{"formula": "ordered AgI0.75Br0.25", "sg": "Pm-3m", "xc": "WC", "remark": "doubtful: it includes the strain energy of another functional's geometry", "energy of mixing from AgBr and AgI in the Fm-3m structure [meV/atom]": 4.822}